Computed values

At the rev-vdW-DF2 level, an ordered monolayer of the phosphonic acid C12H27O3P (R-PO(OH)2 → RPO3H* + ½ H2, R = dodecyl) on unmodified titanium (0001) (3.85 molecules per nm², 2 per cell) (remark: this kind of calculation missed its lab check; r2SCAN+rVV10's magnetism here may be an artefact; such tilts were far too large; a packing that reacted further is lower, so the layer may not last; without spin, though the layer may be magnetic) shows a mean polar angle of the tail axes w.r.t. the surface normal of 46 degrees.

At the rev-vdW-DF2 level, an ordered monolayer of the carboxylic acid C9H18O2 (R-COOH → RCOO* + ½ H2, R = octyl) on unmodified niobium (110) (3.72 molecules per nm², 2 per cell) (remark: this kind of calculation missed its lab check; such tilts were far too large; a carboxylate has bent over, and binds through its carbon too) shows a mean polar angle of the tail axes w.r.t. the surface normal of 49.5 degrees.

At the rev-vdW-DF2 level, an ordered monolayer of the carboxylic acid C13H10O2 (R-COOH → RCOO* + H*, R = biphenyl-4-yl, H* on a surface anion) on bare Cu2O(111) (4.84 molecules per nm², 3 per cell) (remark: this kind of calculation missed its lab check; such tilts were far too large; a non-stoichiometric surface may be more stable; not every molecule is bonded to the surface; protons moved, so the layer isn't quite the equation's product; includes a rearrangement of the surface) shows a mean polar angle of the tail axes w.r.t. the surface normal of 17.7 degrees.

At the rev-vdW-DF2 level, an ordered monolayer of the thiol C12H26S (R-SH → RS* + H*, R = dodecyl, H* on a surface anion) on clean RuO₂(110) surface (5.1 molecules per nm², 2 per cell) (remark: this kind of calculation missed its lab check; r2SCAN+rVV10's magnetism here may be an artefact; such tilts were far too large; a packing that reacted further is lower, so the layer may not last; without spin, though the layer may be magnetic) shows a mean polar angle of the tail axes w.r.t. the surface normal of 10.5 degrees.

At the rev-vdW-DF2 level, an ordered monolayer of the thiol C11H24OS (R-SH → RS* + ½ H2, R = 11-hydroxyundecyl) on clean RuAl(110) surface (5.32 molecules per nm², 2 per cell) (remark: this kind of calculation missed its lab check; r2SCAN+rVV10's magnetism here may be an artefact; such tilts were far too large) shows a mean polar angle of the tail axes w.r.t. the surface normal of 14 degrees.

According to rev-vdW-DF2, an ordered monolayer of the carboxylic acid C12H24O2 (R-COOH → RCOO* + H*, R = undecyl, H* on a surface anion) on uncovered (110) surface of TiO₂ with the rutile structure (5.23 molecules per nm², 2 per cell) (remark: this kind of calculation missed its lab check; sensitive to the slab's thickness; such tilts were far too large; not every molecule is bonded to the surface; protons moved, so the layer isn't quite the equation's product) has a mean polar angle of the tail axes w.r.t. the surface normal of 26 degrees.

At the rev-vdW-DF2 level, an ordered monolayer of the amine C18H39N (R-NH2 → RNH2*, R = octadecyl) on unmodified nickel (111) (5.5 molecules per nm², 2 per cell) (remark: this kind of calculation missed its lab check; such tilts were far too large) shows a mean polar angle of the tail axes w.r.t. the surface normal of 21.5 degrees.

At the rev-vdW-DF2 level, an ordered monolayer of the phosphonic acid C6H7O3P (R-PO(OH)2 → RPO3* + H2, R = phenyl) on bare Ag(111) (3.97 molecules per nm², 2 per cell) (remark: this kind of calculation missed its lab check; such tilts were far too large) shows a mean polar angle of the tail axes w.r.t. the surface normal of 7.5 degrees.

According to rev-vdW-DF2, an ordered monolayer of the aminosilane C16H37NSi (O-H* + R-SiMe2(NMe2) → O-SiMe2R* + HNMe2, R = dodecyl) on α-quartz SiO2(10-10) with 7.6 vicinal silanols per nm² (2.55 molecules per nm², 2 per cell) (remark: this kind of calculation missed its lab check; such tilts were far too large) has a mean polar angle of the tail axes w.r.t. the surface normal of 59 degrees.

According to rev-vdW-DF2, an ordered monolayer of the carboxylic acid C12H24O3 (R-COOH → RCOO* + ½ H2, R = 11-hydroxyundecyl) on unmodified aluminum (111) (4.15 molecules per nm², 2 per cell) (remark: this kind of calculation missed its lab check; such tilts were far too large) has a mean polar angle of the tail axes w.r.t. the surface normal of 43 degrees.

According to rev-vdW-DF2, an ordered monolayer of the carboxylic acid C19H38O2 (R-COOH → RCOO* + ½ H2, R = octadecyl) on bare tetragonal W2N(001), of the β-Mo2N type (3.64 molecules per nm², 2 per cell) (remark: this kind of calculation missed its lab check; such tilts were far too large) has a mean polar angle of the tail axes w.r.t. the surface normal of 48.5 degrees.

At the rev-vdW-DF2 level, an ordered monolayer of the silanetriol C11H24O3Si (O-H* + R-Si(OH)3 → O-Si(OH)2R* + H2O, R = undec-10-enyl) on OH-terminated 4H-SiC(0001), one OH per outermost Si atom (3.49 molecules per nm², 2 per cell) (remark: this kind of calculation missed its lab check; on the hexagonally stacked one of this polytype's two terraces; such tilts were far too large; the silanes aren't cross-linked) shows a mean polar angle of the tail axes w.r.t. the surface normal of 48 degrees.

According to rev-vdW-DF2, an ordered monolayer of the carboxylic acid C11H5F17O2 (R-COOH → RCOO* + ½ H2, R = 1H,1H,2H,2H-perfluorodecyl) on unmodified rhodium (111) (3.22 molecules per nm², 2 per cell) (remark: this kind of calculation missed its lab check; such tilts were far too large) has a mean polar angle of the tail axes w.r.t. the surface normal of 35 degrees.

At the rev-vdW-DF2 level, an ordered monolayer of the sulfonic acid C10H5F17O3S (R-SO3H → RSO3* + H*, R = 1H,1H,2H,2H-perfluorodecyl, H* on a surface anion) on uncovered (110) surface of SnO₂ with the rutile structure (1.86 molecules per nm², 2 per cell) (remark: this kind of calculation missed its lab check; sensitive to the slab's thickness; such tilts were far too large) shows a mean polar angle of the tail axes w.r.t. the surface normal of 65 degrees.

According to rev-vdW-DF2, an ordered monolayer of the phosphonic acid C10H6F17O3P (R-PO(OH)2 → RPO3H* + H*, R = 1H,1H,2H,2H-perfluorodecyl, H* on a surface anion) on bare tetragonal SrTiO3(001), TiO2-ended (2.2 molecules per nm², 2 per cell) (remark: this kind of calculation missed its lab check; such tilts were far too large) has a mean polar angle of the tail axes w.r.t. the surface normal of 52.5 degrees.